Rh at the bcc Mo Σ13 (510)[001] symmetric tilt boundary, most stable interstitial site, one solute atom per 0.76 nm² by DFT-r2SCAN (remark: this method missed its lab check) → segregation energy from a substitutional site in bulk Mo (negative if bound) -0.41 eV
Hf at the coincidence interface of Mo(001) with TiN(001), substituting on the most open Mo site, one solute atom per 0.79 nm², matched at 8:9 surface cells, rotated by 45°, TiN strained by -0.7% and -0.7% by DFT-r2SCAN (remark: not checked against measurements; an idealized interface, with no sites tried inside the TiN) → segregation energy from a substitutional site in bulk Mo (negative if bound) -1.22 eV